HSE06 run on near-interface Pt–H complex (Pt on the Si site) in Si3N4/Si(001), 3.9 Å into the Si from interface 1 (remark: one site in one model; one charge is only metastable; not checked against measurements) finished: transition level above valence band of Si (-1/-2) = 1.34 eV
HSE06 run on Si on Al's site near the interface of Al2O3 on Si(001), 1.6 Å into the amorphous Al2O3 from interface 2, the lower (001) face of Si against Al2O3, at a site bonded to 4 O (remark: one site in one model; one charge is only metastable; the glass itself may hold the carrier; this method missed its lab check) finished: transition level above valence band of Si (+1/-1) = 1.55 eV, transition level below conduction band of Si (+1/-1) = -0.43 eV, transition level above valence band of amorphous Al2O3 (+1/-1) = 4.85 eV, transition level below conduction band of amorphous Al2O3 (+1/-1) = 0.59 eV